r2SCAN meta-GGA gives substitutional cadmium (Cd_W) in bcc tungsten (on 1 of 32 sublattice sites) a density of states within about 0.4 eV of the Fermi energy of 0.408 states/eV per atom.

GGA-PBEsol predicts that antimony at the tin position (Sb_Sn) in cobalt distannide (CoSn₂) (I4/mcm, #140) (doped with 6.25% antimony) has a density of states within about 0.4 eV of the Fermi energy of 0.537 states/eV per atom.